Calculated properties

crystal & system & method & remark & result \\
\hline
gas-phase reaction HfI4 + Si(NH2)4 → Hf(NHSi(NH2)3)I3 + HI & second reactant: a molecular model of an amino group; surface modeled: silicon nitride & ωB97X-D3(BJ) & another of the model's groups binds in the highest saddle, which may lie too low & entropy of activation at 298 K and 1 bar (singlet pathway, from separated reactants) -166.3 J/(mol K); ΔE$_{ZPE}$ (singlet TS minus separated reactants) -9.1 kJ/mol \\
gas-phase reaction Si(CH3)3(N(CH3)2) + cyclo[OSiH2OSiH2OSiH2] → Si(CH3)3(OSiH2OSiH2OSiH2N(CH3)2) & second reactant: a molecular model of a siloxane ring of three Si; surface modeled: silica & ωB97X-D3(BJ) & - & entropy of activation at 298 K and 1 bar (singlet pathway, from separated reactants) -213.3 J/(mol K); ΔE$_{ZPE}$ (singlet TS minus separated reactants) 11.0 kJ/mol \\
ligand-exchange pathway from TiCl$_{4}$ + SiH$_{2}$I$_{2}$ to TiCl$_{3}$I + SiH$_{2}$ClI in the gas phase & - & ωB97X-D3(BJ) & - & entropy of activation at 298 K and 1 bar (singlet pathway, from separated reactants) -169.5 J/(mol K); ΔE$_{ZPE}$ (singlet TS minus separated reactants) 2.9 kJ/mol \\
gas-phase reaction HfI4 + Si(NH2)4 → Hf(NH2)I3 + SiI(NH2)3 & second reactant: a molecular model of an amino group; surface modeled: silicon nitride & ωB97X-D3(BJ) & another of the model's groups binds in the highest saddle, which may lie too low & entropy of activation at 298 K and 1 bar (singlet pathway, from separated reactants) -183.5 J/(mol K); ΔE$_{ZPE}$ (singlet TS minus separated reactants) 8.2 kJ/mol \\
gas-phase abstraction Rh(C2H4)2(acac) + H → Rh(CH3C(O)CHC(CH2)O)(C2H4)2 + H2 & acac: acetylacetonate & ωB97X-D3(BJ) & - & doublet TS entropy relative to isolated reactants (T = 298 K, p = 1 bar) -88.8 J/(mol K); change in zero-point energy on going from the free reactants to the doublet transition state -6.4 kJ/mol \\
gas-phase reaction MoOF4 + Si(NH2)(OSiH3)3 → MoO(NH2)F3 + SiF(OSiH3)3 & second reactant: a molecular model of an amino group on oxide; surface modeled: silicon oxynitride & ωB97X-D3(BJ) & - & entropy of activation at 298 K and 1 bar (singlet pathway, from separated reactants) -229.6 J/(mol K); ΔE$_{ZPE}$ (singlet TS minus separated reactants) 11.2 kJ/mol \\
the gas-phase ligand exchange WOCl4 + SiH2I2 → WOCl3I + SiH2ClI & - & ωB97X-D3(BJ) & - & entropy of activation at 298 K and 1 bar (singlet pathway, from separated reactants) -181.6 J/(mol K); ΔE$_{ZPE}$ (singlet TS minus separated reactants) 2.7 kJ/mol \\
gas-phase reaction HfCp2Cl2 + SiH3OH → Hf(OSiH3)CpCl2 + CpH & second reactant: a molecular model of a lone silanol, in its smallest model; surface modeled: silica & ωB97X-D3(BJ) & - & entropy of activation at 298 K and 1 bar (singlet pathway, from separated reactants) -177.4 J/(mol K); ΔE$_{ZPE}$ (singlet TS minus separated reactants) -9.7 kJ/mol \\